* La$_2$Rh$_4$AuAs$_3$ (P$\bar{4}$m2, tetragonal): DFT-HSE06 electronic density of states near the Fermi level (within about 0.4 eV) 0.384 states/eV per atom
* ScAl$_3$N$_4$ (P3m1, trigonal), Al-site Hg (HgAl) (site 4 of 6), substitution level 1/18: DFT-r2SCAN unit-cell parameter a 3.215 Å, unit-cell parameter c 20.74 Å, average bond length at the dopant site (4 nearest neighbors) 2.284 Å, relative variation of the volume per atom 2.074 %
* Pd8CuIn2, (100) film, about 13 Å thick (on the ordered crystal's own axes), with Ga for the outermost In: SG4 theoretical bandgap energy 0.00 eV
* CoNi2Sb (P4/mmm), neutral Sb vacancy, 32-atom cell: DFT-r2SCAN electronic density of states near the Fermi level (within about 0.4 eV) 0.681 states/eV per atom, near-E$_F$ spin polarization -26.43 %, total magnetic moment per cell 16.96 μB, maximum spin magnetic moment on a single atom 1.762 μB